DFT results

Within r²SCAN, the (100) intermetallic LiSrBi surface (P4/nmm, No. 129) (film thickness 7.2 Å) is found to have an electron affinity of 2.36 eV.

Substitutional B on the C site (BC) in HfTa$_{2}$AlC$_{2}$ (hafnium tantalum aluminum carbide) (P6$_{3}$/mmc, No. 194) (substituted fraction x = 1/16) was studied in r²SCAN, where its density of states within about 0.4 eV of the Fermi level equals 0.259 states/eV per atom.

Within N12, the (010) facet of BaCu$_{2}$P$_{4}$ (barium copper phosphide) (Fddd, No. 70) (film thickness 12.6 Å) (remark: doubtful: it includes the strain energy of another functional's geometry) is found to have a surface energy of 0.66 J/m².

Substitutional In on the Au site (InAu) in BaAuGe (barium gold germanide) (P2$_{1}$3, No. 198) (substituted fraction x = 1/8) was studied in BLYP, where its density of states within about 0.4 eV of the Fermi level equals 0.479 states/eV per atom.

intermetallic Sr$_{3}$Pd$_{2}$Sn$_{3}$ (C2/m, No. 12) was studied in PBEsol, where its lattice constant a equals 17.22 Å, its lattice constant b equals 4.662 Å, its lattice constant c equals 5.520 Å, its density equals 6.340 g/cm³, its mean distance to the nearest neighbour equals 2.911 Å and its β of the conventional cell equals 100.5 °.

Within r²SCAN, substitutional Mo on the Fe site (MoFe) in intermetallic MnFe (P$\bar{6}$m2, No. 187) (substituted fraction x = 1/18) is found to have a lattice constant a of 2.461 Å, a lattice constant c of 3.922 Å, a mean distance from the doped site to its 12 nearest neighbours of 2.503 Å and a change in volume per atom of 1.752 %.

A neutral S-site vacancy (VS) (site 2 of 2) in In$_{6}$S$_{2}$Se$_{3}$Te (Cm, No. 8) (36-atom cell, chemical potentials of the pure elements) was studied in PET-OMAD-S+D3(BJ) (machine-learned potential), where its formation energy equals 2.45 eV.

Within r²SCAN, the (100) FPRuSr surface (P4/nmm, No. 129) (film thickness 14.0 Å) is found to have a work function of 3.50 eV.